DFT results

crystal & space group & theory & result \\
\hline
LaInPO & R$\bar{3}$m, no. 166 & r2SCAN meta-GGA & nearest neighbours (La–O) 2.40 Å; nearest neighbours (In–P) 2.61 Å \\
Ca$_{3}$ReO$_{6}$ & P2$_{1}$/c, no. 14 & r2SCAN meta-GGA & nearest neighbours (Re–O) 1.87 Å; nearest neighbours (Ca–O) 2.29 Å \\
LiCuO$_{2}$ & C2/m, no. 12 & r2SCAN meta-GGA & nearest neighbours (Cu–O) 1.83 Å; nearest neighbours (Li–O) 2.12 Å \\
gillespite-type SrCrSi$_{4}$O$_{10}$ & - & r2SCAN+U & nearest neighbours (Si–O) 1.59 Å; nearest neighbours (Cr–O) 1.99 Å; nearest neighbours (Sr–O) 2.52 Å \\